Formula; Space group; Method; Remark; Enthalpy of mixing ΔH_mix from the Fmm2 end members Cu2HgSnSe2Te2 and Cu2ZnSnSe2Te2 [meV per atom]
Cu4ZnHgSn2Se4Te4; Amm2; hybrid DFT (HSE06); doubtful: it includes the strain energy of another functional's geometry; 3.794